DFT results

Compound  Symmetry  Functional  Density of states at the Fermi level with spin-orbit coupling [per eV per atom]
Ca2CuHfSe5  Cmc21  DFT (r2SCAN)  0.33